Crystal, Space group, Case, Functional, Result
monoclinic ZnRhF5, C2/c, "(11-1) surface plane, outermost layer half a layer of Rh, subsurface F", DFT-r2SCAN, "shift of the outer Rh atoms toward the vacuum, relative to the slab midplane -1.04 angstrom"
hexagonal Er3CuSnS7, P63, "(10-10) surface plane, outermost layer half a layer of Cu, subsurface S", DFT-r2SCAN, "shift of the outer Cu atoms toward the vacuum, relative to the slab midplane -0.79 angstrom"
inverse spinel magnesium ferrite, Imma, "(110) surface plane, outermost layer half a layer of Fe, subsurface MgFeO4", r2SCAN+U, "shift of the outer Fe atoms toward the vacuum, relative to the slab midplane -0.78 angstrom"
L12 TaIr3, -, "(111) surface plane, outermost layer TaIr3, subsurface TaIr3", DFT-r2SCAN, "shift of the outer Ir atoms toward the vacuum, relative to the slab midplane -0.06 angstrom; shift of the outer Ta atoms toward the vacuum, relative to the slab midplane -0.09 angstrom"